Simulation summary

crystal & system & functional & remark & result \\
\hline
Mo_Ru in a-Ru37Ta37N26 & average over sites & r2SCAN & a learned potential made the glass & Bader charge of Mo 0.38 e; Bader volume of Mo 15.2 Å³; magnetic moment of Mo 0.0 μB; distance from Mo to its nearest atom 2.27 Å \\
a free-standing (001) film of 6 cation layers cut from tetragonal (P42/nmc) HfO2 & indexed on a 3.6 × 3.6 × 5.2 Å cell, with 3 H2O taken up on each face per 25 Å² cell & r2SCAN+rVV10 & this method missed its lab check; the film left that phase as it relaxed, and what it became depends on the search & energy change from the bare film (per H2O taken up, negative if favorable) -1.349 eV \\
3C-SiC (F-43m) containing 1.5×10²¹ cm⁻³ of substitutional N_C (3.12% of the C sublattice) & without spin-orbit coupling, periodic arrangement of neutral dopant atoms, undoped bulk r2SCAN cell dimensions & r2SCAN & the same calculation in HSE06 missed its lab check & computed change in the band gap (undoped host with as many electrons in jellium) -0.013 eV; optical effective mass (undoped host with as many electrons in jellium) 0.371 m_e; unscreened plasma energy (undoped host with as many electrons in jellium) 2.37 eV \\
loss of NiPr2 from gas-phase AlH(NiPr2)⁺ to form AlH⁺ & - & ωB97M-V//ωB97X-D3(BJ) & not checked against measurements & dissociation energy at 0 K 4.76 eV \\
In-Ga-Zn oxide (amorphous, 3:2:1 metal atomic ratio) & O atom (neighbours Ga at 1.83 Å (which has 4 O), Ga at 1.88 Å (4 O), Ga at 1.92 Å (5 O); 2.4 Å from the defect) at an O vacancy (charge 0; the missing O was bonded to 2 In and 2 Ga; nearest metals In at 1.9 Å, Ga at 2.2 Å, In at 2.3 Å, Ga at 2.4 Å and In at 2.9 Å) & HSE06 ΔSCF on r2SCAN geometries & not checked against measurements; a learned potential made the glass & core-level O 1s binding-energy shift (relative to its element's mean in the defect-free film) 0.83 eV \\
pristine Ru(0001) & O atom (bonded to H and Si, and to Ru of the surface) of intact adsorbed SiMe3(OH), surface coverage 0.99 nm⁻² & r2SCAN ΔSCF on r2SCAN+rVV10 geometries & not checked against measurements & core-level O 1s binding-energy shift (relative to O bonded to H and Si in gaseous SiMe3(OH), after adding the adsorbate-free surface's work function) -0.67 eV; initial-state part of the O 1s shift (relative to O bonded to H and Si in gaseous SiMe3(OH), after adding the adsorbate-free surface's work function) 2.37 eV; final-state (screening) part of the O 1s shift (relative to O bonded to H and Si in gaseous SiMe3(OH), after adding the adsorbate-free surface's work function) -3.04 eV \\
Si vacancy on Pt-terminated I4/mmm Pt2Si(101) & unreconstructed surface, lowest-energy termination & PBEsol + transition-state theory with r2SCAN vibrations & the same calculation in r2SCAN missed its lab check on pure metals' adatoms; a lower path may exist; this ideal face wouldn't be stable in equilibrium & log10 of the defect's own diffusion coefficient in cm²/s at 300 °C (across [010]) -20.8; log10 of the surface mass-transport diffusivity δD in cm³/s at 100 °C (across [010], stoichiometric crystal) -64.2; log10 of the surface mass-transport diffusivity δD in cm³/s at 300 °C (across [010], stoichiometric crystal) -44.1; log10 of the surface mass-transport diffusivity δD in cm³/s at 400 °C (across [010], stoichiometric crystal) -38.6 \\
α-cristobalite SiO2(101) with 4.9 Q3 silanols per nm² & etch step (*O)2Si(OH)2 + H2O(g) + H2O(g) → (*O)Si(OH)3 + *OH + H2O(g) (H2O breaking the Si-O back bond, with a second H2O as the proton's relay; once the site has reacted with 1 H2O), 1.63 nm² slab cell & transition-state theory on rev-vdW-DF2//r2SCAN+rVV10 & r2SCAN+rVV10 missed its lab check on barriers; a higher saddle may lie on the way & log10 of the rate constant of crossing the barrier in s⁻¹ (from the adsorbed state, 25 °C) -8.0; log10 of the rate constant of crossing the barrier in s⁻¹ (from the adsorbed state, 250 °C) 0.5; log10 of the rate constant of crossing the barrier in s⁻¹ (from the adsorbed state, 600 °C) 4.9 \\